DFT results

elementary step AlHF* + * → AlF* + H* on Mo(110) by rev-vdW-DF2 → Al-H distance in the transition state (breaking bond) 2.19 Å, magnitude of the transition state's imaginary frequency (rigid slab) 434 cm-1, net Bader charge on the adsorbate in the transition state 0.01 e
dimerized Si(100) (2×1) with a single Br chemisorbed on every dimer atom, one impact of a neutral 25 eV Ar atom, incident along the normal, on a line that passes 0.53 Å from Si 2.5 Å below the top and 1.39 Å from Si 3.8 Å below the top, slab at 0 K, at the moment of the greatest force on the projectile by r²SCAN molecular dynamics (remark: one trajectory, not a mean) → force on the projectile 22.8 eV/Å, distance from the projectile to the nearest Si atom 1.64 Å, depth of the projectile (below the host's highest atom, negative above it) 1.08 Å, kinetic energy of the projectile 6.80 eV
monoclinic (P21/c) ZrO2 with Mg on 3.12% of the cation sites and compensating vacancies on 1.56% of the O sites, clamped to the polar phase's (001) plane at +1% biaxial strain, in its own lowest orientation, one quasi-random Zr31MgO63 cell by LDA (remark: not checked against measurements) → energy relative to the polar Pca21 film -38.7 meV per formula unit
appearance of Cl⁺ from gaseous MoCl₂(NH₂) under electron impact (co-products: MoCl(NH₂) + 2 e⁻) by CCSD(T)//ωB97X-D3(BJ) (remark: not checked against measurements) → thermochemical threshold energy at 0 K 17.06 eV
an isolated pair of neutral Se and Xe atoms, lowest electronic state found, relative to the separate atoms by scalar-relativistic Hartree-Fock (remark: not checked against measurements) → interaction energy (0.3 Å apart) 10750.3 eV, interaction energy (0.35 Å apart) 7331.4 eV, interaction energy (0.4 Å apart) 5104.1 eV, interaction energy (0.45 Å apart) 3605.4 eV, interaction energy (0.5 Å apart) 2635.2 eV, interaction energy (0.6 Å apart) 1515.5 eV
gas-phase silyl group transfer between SiH(CH₃)₃ and SiH₄ producing CH₃SiH(CH₃)SiH₃ and CH₄ by ωB97M-V//ωB97X-D3(BJ) (remark: not checked against measurements) → reaction enthalpy at 298 K 8.9 kJ/mol, Gibbs energy of reaction at 100 °C and 1 bar 3.8 kJ/mol, Gibbs energy of reaction at 200 °C and 1 bar 2.6 kJ/mol, Gibbs energy of reaction at 300 °C and 1 bar 1.5 kJ/mol, Gibbs energy of reaction at 400 °C and 1 bar 0.4 kJ/mol
pair of neutral Sr and Hg atoms in vacuum, lowest electronic state found, spin-unrestricted by scalar-relativistic r²SCAN → expectation value of S² (0.35 Å apart) 2.01, expectation value of S² (0.4 Å apart) 6.01, expectation value of S² (0.45 Å apart) 6.01, expectation value of S² (0.5 Å apart) 6.01, expectation value of S² (0.6 Å apart) 6.01, expectation value of S² (0.7 Å apart) 2.04
Hf(HN(CH3)2)(N(CH3)2)3(NH) adsorbed on Hf/N-terminated HfN(100) by optB88-vdW//rev-vdW-DF2 (remark: the same calculation in rev-vdW-DF2 missed its lab check; the program warned about an electronic state) → formation energy (against Hf(s), CH4(g), NH3(g) and H2(g)) 0.12 eV